DFT results

wurtzite aluminium nitride (P63mc, No. 186), Hg_Al defect, charge 0, spin 1/2, about C3v symmetry, nucleus: N with 3 Al at 1.83 to 1.87 Å and 1 Hg at 2.16 Å, 3.54 Å from the atom with the most spin, mean of 3 alike | r2SCAN on HSE06 geometries (remark: in a test radical the isotropic part was over 25% off the all-electron value) | isotropic ¹⁴N hyperfine coupling a: 2.31 MHz | axial ¹⁴N hyperfine coupling b (A∥ = a + 2b): 3.25 MHz
β-Si3N4 (P63/m), C on Si's site next to Ti on Si's site, charge -3, spin 1/2, about C1 symmetry, nucleus: N with 1 C at 1.43 Å, 1 Si at 1.70 Å and 1 Ti at 1.91 Å, 1.91 Å from the atom with the most spin | HSE | isotropic ¹⁴N hyperfine coupling a: -5.62 MHz | axial ¹⁴N hyperfine coupling b (A∥ = a + 2b): -0.68 MHz | quadrupole coupling eQVzz/h of ¹⁴N: 2.75 MHz | field-gradient asymmetry η: 0.18 | net spin on the atom (in its Voronoi cell): -0.009 electrons | net s spin on the atom (in its PAW sphere): -0.002 electrons
boron nitride (F-43m, No. 216), Mg_B-Mg_B complex, charge 0, spin 1, about C2v symmetry, nucleus: N with 4 B at 1.54 to 1.58 Å, 2.38 Å from the atom with the most spin, mean of 4 alike | r2SCAN on HSE06 geometries (remark: probably depends on the cell's size; in a test radical the isotropic part was over 25% off the all-electron value) | isotropic ¹⁴N hyperfine coupling a: 2.02 MHz | axial ¹⁴N hyperfine coupling b (A∥ = a + 2b): 1.19 MHz
wurtzite gallium mononitride, B_Ga-F_i complex, charge 0, spin 1/2, about Cs symmetry, nucleus: N with 4 Ga at 1.90 to 1.96 Å, 2.63 Å from the atom with the most spin, mean of 2 alike | DD-PBE0 on HSE06 geometries | isotropic ¹⁴N hyperfine coupling a: 7.30 MHz | axial ¹⁴N hyperfine coupling b (A∥ = a + 2b): 1.85 MHz | quadrupole coupling eQVzz/h of ¹⁴N: -0.76 MHz | net spin on the atom (in its Voronoi cell): 0.031 electrons
monoclinic zirconium(IV) oxide (P21/c, No. 14), N_O-Sc_Zr complex, charge -1, spin 1/2, on the O site with 4 Zr at a mean 2.21 Å, about C1 symmetry, nucleus: N with 3 Zr at 2.15 to 2.21 Å and 1 Sc at 2.56 Å, part of the defect and with the most spin | HSE (remark: this charge is never the stable one) | isotropic ¹⁴N hyperfine coupling a: 15.5 MHz | axial ¹⁴N hyperfine coupling b (A∥ = a + 2b): 35.6 MHz | quadrupole coupling eQVzz/h of ¹⁴N: 6.15 MHz | field-gradient asymmetry η: 0.04 | net spin on the atom (in its Voronoi cell): 0.809 electrons | net s spin on the atom (in its PAW sphere): 0.016 electrons
C (Fd-3m), Ge on C's site next to N on C's site, charge 0, spin 1/2, about Cs symmetry, nucleus: N with 2 C at 1.43 Å and 1 Ge at 1.73 Å, part of the defect, 2.02 Å from the atom with the most spin | HSE | isotropic ¹⁴N hyperfine coupling a: 110 MHz | axial ¹⁴N hyperfine coupling b (A∥ = a + 2b): 10.2 MHz | quadrupole coupling eQVzz/h of ¹⁴N: -4.15 MHz | field-gradient asymmetry η: 0.77 | net spin on the atom (in its Voronoi cell): 0.187 electrons | net s spin on the atom (in its PAW sphere): 0.035 electrons
sinoite (disilicon dinitride oxide), P_Si-P_Si complex, charge -1, spin 1/2, about C1 symmetry, nucleus: N with 2 Si at 1.71 to 1.74 Å and 1 P at 1.73 Å, 1.73 Å from the atom with the most spin | PBEsol on HSE06 geometries (remark: this charge is never the stable one) | isotropic ¹⁴N hyperfine coupling a: -0.12 MHz | axial ¹⁴N hyperfine coupling b (A∥ = a + 2b): 3.19 MHz | quadrupole coupling eQVzz/h of ¹⁴N: -2.37 MHz | net spin on the atom (in its Voronoi cell): 0.073 electrons